the reaction Mo((CH3)3CN)2(N(CH3)2)2* → Mo((CH3)3CN)2(N(CH3)2)* + N(CH3)2* on Mo(110) precovered with 9.1 H per nm², 1.75 nm² cell by optB88-vdW//rev-vdW-DF2 (remark: the same calculation in rev-vdW-DF2 missed its lab check on clean surfaces' barriers) -> E_a from the adsorbed reactant 0.66 eV, TS energy vs. gas-phase reactant -3.55 eV, ΔE_a,app (covered − clean), with gas-phase reference states 0.46 eV
decomposition of surface-bound Ir(CH2CHCH2)2 to surface-bound Ir(CH2CHCH2)(CH2CHCH) and hydrogen adatom on Ir(111) by optB88-vdW//rev-vdW-DF2 (remark: the same calculation in rev-vdW-DF2 missed its lab check; the barrier may be far too high, as the path may not begin at the reactant's lowest pose) -> E_a from the adsorbed reactant 0.75 eV